Computed values

DD-PBE0 on HSE06 geometries predicts that substitutional technetium on the zirconium site in monoclinic ZrO2 (P21/c) (charge -3, spin 1, about C1 symmetry, nucleus: O with 2 Zr at 2.02 to 2.04 Å and 1 Tc at 2.03 Å, 2.03 Å from the atom with the most spin) (remark: this charge is never the stable one; the ground state is unsure) has a ¹⁷O A_iso of -0.62 MHz, an anisotropic ¹⁷O hyperfine coupling constant b (A∥ = a + 2b) of -3.83 MHz, a ¹⁷O quadrupole coupling constant of -1.66 MHz and an integrated spin magnetization in the atom's Voronoi volume of 0.050 electrons.

r2SCAN on HSE06 geometries gives the complex formed by substitutional germanium on the yttrium site and substitutional nitrogen on the oxygen site in cubic Y2O3 (charge +1, spin 1/2, on the Y site with 6 O at a mean 2.28 Å, about C1 symmetry, nucleus: O with 3 Y at 2.18 to 2.22 Å, 2.75 Å from the atom with the most spin) (remark: in a test radical the isotropic part was over 25% off the all-electron value) a ¹⁷O A_iso of -22.5 MHz and an anisotropic ¹⁷O hyperfine coupling constant b (A∥ = a + 2b) of -13.9 MHz.